First-principles data

| compound | symmetry | system | theory | result |
|---|---|---|---|---|
| RhPt2AlGa | Cmmm | - | DFT-r2SCAN | longest distance from Al to its first shell of neighbours 2.586 Å |
| Ta2IrAl5 | C2/m | +3.6% uniaxial strain along [010] | DFT-r2SCAN | longest distance from Al to its first shell of neighbours 2.907 Å; mean transverse strain -0.900 % |
| AlIn2Sb3 | Imm2 | under uniaxial strain of -1% in the [100] direction | DFT-r2SCAN | longest distance from Al to its first shell of neighbours 3.725 Å; mean transverse strain 0.059 % |
| Ag5Pd3Al | Imm2 | -2.4% biaxial strain in the (010) plane | DFT-r2SCAN | longest distance from Al to its first shell of neighbours 3.044 Å; strain normal to the (010) plane 3.705 % |
| TiNbMoAl2 | P-1 | - | DFT-r2SCAN | longest distance from Al to its first shell of neighbours 3.157 Å |
| C6H6AlIO2 | P-1 | at 1 GPa | HSE06+D3 | longest distance from Al to its first shell of neighbours 1.713 Å; change in volume -7.442 % |
| Fe14AlSn | Cmmm | +2% biaxial strain in the (010) plane | DFT-PBEsol | longest distance from Al to its first shell of neighbours 2.967 Å; strain normal to the (010) plane -1.373 % |
| NbMoCu3Al3 | Pmm2 | under uniaxial strain of +2.4% in the [001] direction | DFT-r2SCAN | longest distance from Al to its first shell of neighbours 3.084 Å; mean transverse strain -0.767 % |